Simulation summary

BaGaH5 [P21, no. 4]; AK13; average electronic part of the relative permittivity 3.128; direction-averaged n(0) 1.769
La3AlO [Pm-3m, no. 221], +1.12% shear strain between [110] and [001]; PBEsol; ρ(300 K) 20.2 μΩ·cm